DFT results

According to RPBE, monoclinic Ta$_{3}$AlSi$_{2}$C$_{5}$ (No. 8) (remark: doubtful: the cell and its end members may not have kept one structure) has a mixing energy relative to Ta$_{3}$Si$_{3}$C$_{5}$ and Ta$_{3}$Al$_{3}$C$_{5}$ in the Cm structure of 66.58 meV atom⁻¹.